| Crystal | Symmetry | Functional | Result |
|---|---|---|---|
| ordered Mg2PtIn0.5Ga0.5 | #187 | DFT (r2SCAN) | shortest Pt–Ga bond length 2.60 Å; shortest Pt–In bond length 2.60 Å; shortest Mg–Pt bond length 2.79 Å |
| MnFePt4Ga2 | #123 | DFT (r2SCAN) | shortest Fe–Pt bond length 2.70 Å; shortest Pt–Ga bond length 2.70 Å; shortest Mn–Pt bond length 2.71 Å |
| C3H18N9O8Ta | #7 | r2SCAN+rVV10 | shortest N–H bond length 1.01 Å; shortest C–N bond length 1.33 Å; NN O–O separation 1.49 Å; shortest Ta–O bond length 2.01 Å |
| Ca2Au3Ga6 | #189 | DFT (r2SCAN) | shortest Au–Ga bond length 2.52 Å; shortest Ca–Au bond length 3.23 Å |
| BaNiRhZn | R3m | DFT (r2SCAN) | shortest Ni–Zn bond length 2.51 Å; shortest Rh–Zn bond length 2.51 Å; shortest Ba–Ni bond length 2.88 Å |
| Mg4PdGa2 | Cmmm | DFT (r2SCAN) | shortest Mg–Ga bond length 2.75 Å; shortest Mg–Pd bond length 2.78 Å |
| Sc3RhPd2 | P4/mmm | DFT (r2SCAN) | shortest Sc–Rh bond length 2.80 Å; shortest Sc–Pd bond length 2.84 Å |
| Zr2Mo4Ga3C3 | #15 | DFT (r2SCAN) | shortest Mo–C bond length 2.08 Å; shortest Zr–C bond length 2.31 Å; NN Ga–Ga separation 2.74 Å |
| Fe2Cu2Al3 | Cmmm | DFT (r2SCAN) | NN Cu–Cu separation 2.41 Å; NN Fe–Fe separation 2.44 Å; shortest Cu–Al bond length 2.55 Å; NN Al–Al separation 2.61 Å |
| LiPaCS | R-3m | DFT (r2SCAN) | shortest Pa–C bond length 2.33 Å; shortest Li–S bond length 2.40 Å |
| Sc3Ru4Al | #47 | DFT (r2SCAN) | shortest Ru–Al bond length 2.64 Å; shortest Sc–Ru bond length 2.67 Å |
| AuSi | #12 | DFT (r2SCAN) | NN Si–Si separation 2.38 Å; shortest Au–Si bond length 2.45 Å |
| Fr3Sb | #194 | r2SCAN+rVV10 | shortest Fr–Sb bond length 3.85 Å |
| Cr2Rh9Pt | #2 | DFT (r2SCAN) | shortest Cr–Rh bond length 2.62 Å; NN Rh–Rh separation 2.63 Å; shortest Rh–Pt bond length 2.67 Å |
| LiScPd2 | #123 | DFT (r2SCAN) | shortest Li–Pd bond length 2.70 Å; shortest Sc–Pd bond length 2.77 Å |
| Y2Ni4Al5 | #69 | DFT (r2SCAN) | shortest Ni–Al bond length 2.39 Å; shortest Y–Ni bond length 2.98 Å |
| TlMnPuBr6 | #163 | r2SCAN+U+rVV10 | shortest Mn–Br bond length 2.70 Å; shortest Pu–Br bond length 2.87 Å; shortest Tl–Br bond length 3.25 Å |
| ThIrSb | F-43m | r2SCAN+rVV10 | shortest Ir–Sb bond length 2.91 Å; shortest Th–Ir bond length 2.91 Å |
| La2Pt4GaGe3 | #115 | DFT (r2SCAN) | shortest Pt–Ge bond length 2.48 Å; shortest Pt–Ga bond length 2.54 Å; shortest La–Ga bond length 3.32 Å |
| Ca2Mg3Pd2 | #12 | DFT (r2SCAN) | shortest Mg–Pd bond length 2.72 Å; shortest Ca–Pd bond length 3.04 Å |
| NaPdPb | #69 | DFT (r2SCAN) | shortest Pd–Pb bond length 2.83 Å; shortest Na–Pd bond length 3.03 Å |
| La4Ni2Ag | #63 | DFT (r2SCAN) | shortest La–Ni bond length 2.66 Å; shortest La–Ag bond length 3.25 Å |
| VMnNi14 | #123 | DFT (r2SCAN) | NN Ni–Ni separation 2.46 Å; shortest Mn–Ni bond length 2.48 Å; shortest V–Ni bond length 2.48 Å |
| C9H12F9OP | #161 | r2SCAN+rVV10 | shortest C–H bond length 1.09 Å; shortest C–F bond length 1.35 Å; shortest P–O bond length 1.49 Å |